Calculated properties

LaNiGe$_2$ (Cmmm, #65) was studied in r²SCAN, where its V$_{zz}$ at the La nucleus equals -3.13 ×10²¹ V/m², its η of the EFG at La equals 0.04, its abs(C$_Q$) for La equals 15.6 MHz, its highest ν$_{NQR}$(La) equals 3.34 MHz, its V$_{zz}$ at the Ni nucleus equals -1.46 ×10²¹ V/m² and its η of the EFG at Ni equals 0.17. TlGdS$_2$ (R$\bar{3}$m, #166) was studied in r²SCAN+rVV10, where its V$_{zz}$ at the Tl nucleus equals -7.11 ×10²¹ V/m², its η of the EFG at Tl equals 0.00, its V$_{zz}$ at the Gd nucleus equals 4.18 ×10²¹ V/m², its η of the EFG at Gd equals 0.03, its abs(C$_Q$) for Gd equals 128 MHz and its highest ν$_{NQR}$(Gd) equals 64.1 MHz. Within r²SCAN+rVV10, Ac$_3$N$_2$Cl$_3$ (Cmcm, #63) is found to have a V$_{zz}$ at the N nucleus of 0.94 ×10²¹ V/m², a η of the EFG at N of 0.62, an abs(C$_Q$) for N of 0.463 MHz and a highest ν$_{NQR}$(N) of 0.419 MHz. Within r²SCAN, YCuAuGa$_2$ (P4/nmm, #129) is found to have a V$_{zz}$ at the Y nucleus of 1.96 ×10²¹ V/m², a η of the EFG at Y of 0.00, a V$_{zz}$ at the Cu nucleus of 0.61 ×10²¹ V/m², a η of the EFG at Cu of 0.00, an abs(C$_Q$) for Cu of 3.26 MHz and a highest ν$_{NQR}$(Cu) of 1.63 MHz. CaCeO$_2$Te (I4mm, #107) was studied in r²SCAN, where its V$_{zz}$ at the Ca nucleus equals 1.94 ×10²¹ V/m², its η of the EFG at Ca equals 0.00, its abs(C$_Q$) for Ca equals 1.91 MHz, its highest ν$_{NQR}$(Ca) equals 0.410 MHz, its V$_{zz}$ at the O nucleus equals -1.50 ×10²¹ V/m² and its η of the EFG at O equals 0.12. Within r²SCAN, BaGaSn (P$\bar{6}$m2, #187) is found to have a V$_{zz}$ at the Ba nucleus of 2.24 ×10²¹ V/m², a η of the EFG at Ba of 0.00, an abs(C$_Q$) for Ba of 12.8 MHz, a highest ν$_{NQR}$(Ba) of 6.40 MHz, a V$_{zz}$ at the Ga nucleus of -1.50 ×10²¹ V/m² and a η of the EFG at Ga of 0.00. Mg$_2$Pt$_4$Al$_3$ (Cmce, #64) was studied in r²SCAN, where its V$_{zz}$ at the Mg nucleus equals -0.89 ×10²¹ V/m², its η of the EFG at Mg equals 0.93, its abs(C$_Q$) for Mg equals 4.27 MHz and its highest ν$_{NQR}$(Mg) equals 1.14 MHz. Within r²SCAN, Cs3AsO4 (Pnma) is found to have a V$_{zz}$ at the As nucleus of -1.10 ×10²¹ V/m², a η of the EFG at As of 0.87, an abs(C$_Q$) for As of 8.31 MHz and a highest ν$_{NQR}$(As) of 4.65 MHz. Within r²SCAN, K4Ca(CN2)3 (Im-3m) is found to have a V$_{zz}$ at the K nucleus of -0.21 ×10²¹ V/m², a η of the EFG at K of 0.00, an abs(C$_Q$) for K of 0.306 MHz, a highest ν$_{NQR}$(K) of 0.153 MHz, a V$_{zz}$ at the Ca nucleus of 0.00 ×10²¹ V/m² and a V$_{zz}$ at the C nucleus of -3.70 ×10²¹ V/m². MnNb$_3$Te$_6$ (P6$_3$22, #182) was studied in r²SCAN+rVV10, where its V$_{zz}$ at the Mn nucleus equals -2.17 ×10²¹ V/m², its η of the EFG at Mn equals 0.03, its abs(C$_Q$) for Mn equals 17.3 MHz, its highest ν$_{NQR}$(Mn) equals 5.20 MHz, its V$_{zz}$ at the Te nucleus equals -8.73 ×10²¹ V/m² and its η of the EFG at Te equals 0.85. Within r²SCAN, Nb$_6$Mo$_5$Zn (Immm, #71) is found to have a V$_{zz}$ at the Zn nucleus of 0.79 ×10²¹ V/m², a η of the EFG at Zn of 0.22, an abs(C$_Q$) for Zn of 2.34 MHz and a highest ν$_{NQR}$(Zn) of 0.697 MHz. Within r²SCAN, PdCuAl2 (P4/mmm) is found to have a V$_{zz}$ at the Pd nucleus of 0.74 ×10²¹ V/m², a η of the EFG at Pd of 0.00, an abs(C$_Q$) for Pd of 11.8 MHz, a highest ν$_{NQR}$(Pd) of 3.55 MHz, a V$_{zz}$ at the Cu nucleus of 0.30 ×10²¹ V/m² and a η of the EFG at Cu of 0.00. Sr$_3$CuTa$_2$O$_9$ (C2/m, #12) was studied in r²SCAN+U, where its V$_{zz}$ at the Cu nucleus equals -20.6 ×10²¹ V/m², its η of the EFG at Cu equals 0.03, its abs(C$_Q$) for Cu equals 110 MHz, its highest ν$_{NQR}$(Cu) equals 54.8 MHz, its V$_{zz}$ at the Ta nucleus equals -3.60 ×10²¹ V/m² and its η of the EFG at Ta equals 0.56. Within r²SCAN+rVV10, Cs3Pu3SbSe8 (R-3m) is found to have a V$_{zz}$ at the Cs nucleus of -12.3 ×10²¹ V/m², a η of the EFG at Cs of 0.47, an abs(C$_Q$) for Cs of 1.02 MHz, a highest ν$_{NQR}$(Cs) of 0.213 MHz, a V$_{zz}$ at the Sb nucleus of -3.88 ×10²¹ V/m² and a η of the EFG at Sb of 0.00. Within r²SCAN+U+rVV10, Cs$_2$AgCrI$_6$ (Fm$\bar{3}$m, #225) is found to have a V$_{zz}$ at the Cs nucleus of -0.079 ×10²¹ V/m², a η of the EFG at Cs of 0.00, an abs(C$_Q$) for Cs of 0.0066 MHz, a highest ν$_{NQR}$(Cs) of 0.0014 MHz, a V$_{zz}$ at the Ag nucleus of -0.072 ×10²¹ V/m² and a η of the EFG at Ag of 0.00. Within r²SCAN+rVV10, Rb$_8$Au$_3$Br$_4$Cl (R$\bar{3}$m, #166) is found to have a V$_{zz}$ at the Cl nucleus of 0.092 ×10²¹ V/m², a η of the EFG at Cl of 0.00, an abs(C$_Q$) for Cl of 0.181 MHz and a highest ν$_{NQR}$(Cl) of 0.091 MHz. Ba$_6$Sn$_2$NF (Fm$\bar{3}$m, #225) was studied in r²SCAN+rVV10, where its V$_{zz}$ at the Ba nucleus equals -7.03 ×10²¹ V/m², its η of the EFG at Ba equals 0.00, its abs(C$_Q$) for Ba equals 40.1 MHz, its highest ν$_{NQR}$(Ba) equals 20.1 MHz, its V$_{zz}$ at the Sn nucleus equals 0.00 ×10²¹ V/m² and its V$_{zz}$ at the N nucleus equals 0.00 ×10²¹ V/m². Within r²SCAN+rVV10, ordered Mg$_{0.5}$Zn$_{0.5}$Se (Pna2$_1$, #33) is found to have a V$_{zz}$ at the Mg nucleus of 0.115 ×10²¹ V/m², a η of the EFG at Mg of 0.76, an abs(C$_Q$) for Mg of 0.554 MHz, a highest ν$_{NQR}$(Mg) of 0.152 MHz, a V$_{zz}$ at the Zn nucleus of 0.125 ×10²¹ V/m² and a η of the EFG at Zn of 0.43. PbBiO(AsO4) (C2/m) was studied in r²SCAN, where its V$_{zz}$ at the Pb nucleus equals -15.5 ×10²¹ V/m², its η of the EFG at Pb equals 0.11, its V$_{zz}$ at the Bi nucleus equals -69.0 ×10²¹ V/m², its η of the EFG at Bi equals 0.56, its abs(C$_Q$) for Bi equals 704 MHz and its highest ν$_{NQR}$(Bi) equals 114 MHz. Co3Cr(PO4)4 (Pm) was studied in r²SCAN+U, where its V$_{zz}$ at the Cr nucleus equals -5.12 ×10²¹ V/m², its η of the EFG at Cr equals 0.16, its abs(C$_Q$) for Cr equals 18.6 MHz and its highest ν$_{NQR}$(Cr) equals 9.32 MHz. Within r²SCAN+rVV10, C$_9$H$_{11}$FN$_2$O$_3$ (P$\bar{1}$, #2) is found to have a V$_{zz}$ at the F nucleus of 28.8 ×10²¹ V/m² and a η of the EFG at F of 0.13. LaNiRu2Ga4 (R-3m) was studied in r²SCAN, where its V$_{zz}$ at the La nucleus equals 1.36 ×10²¹ V/m², its η of the EFG at La equals 0.00, its abs(C$_Q$) for La equals 6.76 MHz, its highest ν$_{NQR}$(La) equals 1.45 MHz, its V$_{zz}$ at the Ni nucleus equals -0.74 ×10²¹ V/m² and its η of the EFG at Ni equals 0.00. Within r²SCAN, Zr$_4$Ni$_2$In$_5$ (P2/m, #10) is found to have a V$_{zz}$ at the Ni nucleus of -4.12 ×10²¹ V/m², a η of the EFG at Ni of 0.76, an abs(C$_Q$) for Ni of 16.2 MHz and a highest ν$_{NQR}$(Ni) of 8.81 MHz. Within r²SCAN, Ti3RuRh2 (P4/mmm) is found to have a V$_{zz}$ at the Ru nucleus of -0.12 ×10²¹ V/m², a η of the EFG at Ru of 0.00, an abs(C$_Q$) for Ru of 1.28 MHz, a highest ν$_{NQR}$(Ru) of 0.385 MHz, a V$_{zz}$ at the Rh nucleus of -2.61 ×10²¹ V/m² and a η of the EFG at Rh of 0.00.